{"formula": "beta-Si3N4", "sg": "P63/m", "case": "Be on Si's site, charge -2", "xc": "DFT-HSE06", "on-site force constant of Be (softest direction) [eV/Å²]": 12.2, "on-site force constant of Be (intermediate direction) [eV/Å²]": 13.3, "on-site force constant of Be (stiffest direction) [eV/Å²]": 14.1}
{"formula": "indium gallium zinc oxide", "sg": "No. 160", "case": "Be_Ga, ordered model, charge -1", "xc": "DFT-PBEsol", "remark": "its small supercell probably lowers the symmetry", "on-site force constant of Be (softest direction) [eV/Å²]": 9.5, "on-site force constant of Be (intermediate direction) [eV/Å²]": 9.5, "on-site force constant of Be (stiffest direction) [eV/Å²]": 13.3}
{"formula": "zinc-blende InAs", "sg": "F-43m", "case": "Be on In's site, charge -1", "xc": "DFT-PBEsol", "remark": "the host's gap nearly or wholly closes in this functional", "on-site force constant of Be (in any direction) [eV/Å²]": 5.7}
{"formula": "BN", "sg": "F-43m", "case": "Be on B's site, charge -1", "xc": "DFT-r2SCAN", "on-site force constant of Be (in any direction) [eV/Å²]": 23.2}
{"formula": "3C-silicon carbide", "sg": "No. 216", "case": "Be_C, charge +4, Be relaxed off the site, like an interstitial beside a vacancy", "xc": "DFT-HSE06", "remark": "from a small supercell, whose images affect the defect strongly", "on-site force constant of Be (softest direction) [eV/Å²]": 9.6, "on-site force constant of Be (intermediate direction) [eV/Å²]": 13.3, "on-site force constant of Be (stiffest direction) [eV/Å²]": 13.3}
{"formula": "zinc-blende boron phosphide", "case": "Be_B, charge -1", "xc": "DFT-PBEsol", "on-site force constant of Be (in any direction) [eV/Å²]": 16.1}
{"formula": "alpha-Al2O3", "sg": "R-3c", "case": "Be on Al's site, charge -1, Be relaxed off the site", "xc": "DFT-PBEsol", "on-site force constant of Be (softest direction) [eV/Å²]": 4.4, "on-site force constant of Be (intermediate direction) [eV/Å²]": 14.6, "on-site force constant of Be (stiffest direction) [eV/Å²]": 14.6}
{"formula": "aluminum antimonide", "case": "Be_Al, charge -1", "xc": "DFT-r2SCAN", "on-site force constant of Be (in any direction) [eV/Å²]": 5.7}